Computed values

[SG4] MgAgAuGeS₄ in I4̄ (remark: doubtful: it includes the strain energy of another functional's geometry): mixing energy relative to MgAg₂GeS₄ and MgAu₂GeS₄ in the I4̄ structure = -0.182 meV atom⁻¹